Q: What does r²SCAN+U give for CuHfO3 in No. 14?
A: The bulk modulus is 188 GPa.

Task: estimate the DFT-r2SCAN result for Zn3Al2Si7Se4 in No. 115.
Answer: bulk modulus 75 GPa

Task: estimate the r²SCAN+rVV10 result for WBSe3 in No. 166.
Answer: bulk modulus 52 GPa

Q: What does DFT-r2SCAN give for GdMnNi2Cu2 in Imm2?
A: The bulk modulus is 127 GPa.